With DFT-PBE, we obtain for the neutral V_Al defect (site 3 of 5) in rhombohedral Al5CuNi (R3m, no. 160) (28-atom cell) a density of states within about 0.4 eV of the Fermi energy of 0.409 states/eV per atom.

Calculations on monoclinic Al6AsP2Sb3 (Cm, no. 8) with r2SCAN+rVV10 yield an orientationally averaged effective hole mass (harmonic average) of 0.234 mₑ.

With BLYP, we obtain for the (100) orthorhombic Ni2Pd surface (Immm, no. 71) (4.0 Å film) a density of states within about 0.2 eV of the Fermi energy of 1.676 states/eV per atom, a spin polarization near the Fermi level of -79.80 % and a highest spin magnetic moment among all atomic sites of 0.888 Bohr magnetons.

With PBE+D3(BJ), we obtain for a sheet of In2SeS (P-3m1) (3 layers) (remark: doubtful) an E_vac − E_VBM of 5.86 eV.

With PBE+rVV10L, we obtain for the (10-10) rhombohedral AlCu surface (R-3m, no. 166) (6.3 Å film) a theoretical bandgap energy of 0.00 eV. Experiment gives bulk AlCu (C2/m) a band gap of 0 eV (metallic, no gap).

Calculations on the Ga_Si defect (site 2 of 2) in α-N4Si3 (1 in 12) with DFT (LDA) yield a substitutional energy of 3.72 eV.

Calculations on hexagonal AgCu2Sn (P-6m2, no. 187) with DFT-r2SCAN yield an enthalpy of formation of 0.21 eV atom⁻¹.

Calculations on orthorhombic CeO6Th2 (Immm, no. 71) with DFT-PBEsol yield an enthalpy of formation of -3.81 eV atom⁻¹.

With DFT-r2SCAN, we obtain for the (110) tetragonal O4TaW surface (I41md, no. 109) (7.4 Å film) a theoretical bandgap energy of 0.00 eV.

Calculations on a (110)-oriented film of ClK (about 8 Å thick, with Rb for the outermost K) with DFT-r2SCAN yield an electron affinity (EA) of 0.62 eV.

With rVV10, we obtain for Sb substituting for Sn (site 1 of 2) in Sn2WMoS8 (Pmm2) (1 in 4) a lattice parameter along the a axis of 3.431 Å, a lattice constant b of 11.80 Å, a unit-cell parameter c of 6.454 Å, an average of the 6 shortest interatomic distances from the doping site of 2.748 Å and a relative change in mean atomic volume of 0.313 %.

Calculations on wolframite-type NbO4Sc with DFT-r2SCAN yield a lattice parameter along the a axis of 4.828 Å, a lattice constant b of 5.695 Å, a unit-cell parameter c of 5.101 Å, a crystal density of 4.781 g/cc, a ⟨dNN⟩ of 1.944 Å and an interaxial angle β in the conventional cell of 91.13 degrees.

Calculations on L10 NiCu (P4/mmm) with DFT (LDA) (remark: doubtful) yield a density of states within about 0.2 eV of the Fermi energy of 1.137 states/eV per atom.

Calculations on the (11-20) rhombohedral Pb2SSe surface (R-3m, no. 166) (6.4 Å film) with PET-MAD-S 1.6 (machine-learned potential) (remark: doubtful: the cell's symmetry or starting geometry may have kept it from a lower structure) yield a specific surface energy of 0.61 J m-2.

Calculations on the neutral V_B defect in trigonal BN2Sb (P-3m1, no. 164) (32-atom cell, from the pure elements) with rev-vdW-DF2 yield a defect formation energy of 5.49 eV.

Calculations on the neutral V_Se defect (next to 3 Sb) in rhombohedral BiGeSbSe4 (R3m, no. 160) (28-atom cell, from the pure elements) with DFT (LDA) (remark: doubtful: it includes the strain energy of another functional's geometry) yield a defect formation energy of 1.77 eV.

Calculations on orthorhombic As5PPbSn2Zn3 (I212121, no. 24) with DFT-PBE yield a crystal density of 5.523 g/cc, a ⟨dNN⟩ of 2.507 Å, a lattice parameter along the a axis of 5.967 Å, a lattice constant b of 5.968 Å, a unit-cell parameter c of 35.33 Å and a mean interatomic distance between phosphorus and its 4 nearest neighbouring atoms of 2.497 Å.

Calculations on monoclinic Al3As3Ga2InP3 (Cm, no. 8) with revPBE+D3(BJ) yield a mixing enthalpy with respect to R3m AlGaPAs and R3m AlInPAs of -3.596 meV/atom.

Calculations on the (110) cubic NiSiTa surface (F-43m, no. 216) (7.9 Å film) with DFT-PBEsol yield a work function Φ of 4.91 eV.

With r2SCAN+SOC, we obtain for the (001) rocksalt CHf surface (Fm-3m, no. 225) (11.6 Å film) a theoretical bandgap energy of 0.00 eV.

Calculations on a (100)-oriented film of CoNi3Si4 (about 8 Å thick (on the ordered crystal's own axes), with Ge for the outermost Si) with PW91 yield a density of states within about 0.2 eV of the Fermi energy of 0.436 states/eV per atom.

With DFT (LDA), we obtain for a sheet of Ga2TeSe (R3m) (3 layers) an orientationally averaged effective hole mass (harmonic average) of 1.162 mₑ.

Calculations on the Zn_Al defect (site 2 of 4) in monoclinic Al8As7Sb (C2, no. 5) (1 in 16) with DFT-PBEsol yield a substitutional energy of 1.07 eV.

With PET-MAD-S 1.6+D3(BJ) (machine-learned potential), we obtain for TeZn an enthalpy of formation of -0.57 eV atom⁻¹. When it is measured, the formation enthalpy is -120 kJ/mol (zincblende (B3), 298 K).

With DFT-PBE, we obtain for the N_O defect in rhombohedral HfLi8O6 (R-3, no. 148) (16.7% N) a theoretical maximum gap around the Fermi energy of 3.796 eV and a theoretical ε(lowest unoccupied) − ε(highest occupied) of 0.415 eV.

With DFT-PBE, we obtain for the neutral N_i defect in monoclinic AlGaIn4N6 (Cm, no. 8) (36-atom cell) a net spin magnetisation per cell of 1.074 Bohr magnetons and a highest spin magnetic moment among all atomic sites of 0.247 Bohr magnetons.

With LDA (VWN)+U, we obtain for an atomically thin sheet of rhombohedral ClINi (R3m, no. 160) (2 layers) a magnetic moment of 0.67 μB per atom.

With PET-OMat-S (machine-learned potential), we obtain for monoclinic C2Ni6S2Sc (Pm, no. 6) a Hill-averaged shear modulus GH of 35.70 GPa, a Hill Young's modulus EH of 92.95 GPa and a highest Γ-point phonon frequency of the simulation cell of 755.0 1/cm.

Calculations on the (111) fcc Ru surface (8.8 Å film) with MACE-MPA-0 (machine-learned potential) yield a specific surface energy of 2.27 J m-2.

Calculations on orthorhombic Br8CdLi5Na (Immm, no. 71) with DFT-PBEsol yield a Hill-averaged shear modulus GH of 14.16 GPa, a Hill Young's modulus EH of 35.44 GPa, a highest Γ-point phonon frequency of the simulation cell of 329.4 1/cm and a mixing enthalpy with respect to Fm-3m Na6CdBr8 and Fm-3m Li6CdBr8 of 7.421 meV/atom.

With DFT-PBE, we obtain for orthorhombic CdHgTe3Zn (Imm2, no. 44) a volume of 34.1 Å³/atom.

With DFT (LDA), we obtain for monoclinic Al2InO6Sc (Cm, no. 8) (remark: doubtful: it includes the strain energy of another functional's geometry) a mixing enthalpy with respect to Cm ScAl3O6 and Cm ScIn3O6 of 38.55 meV/atom.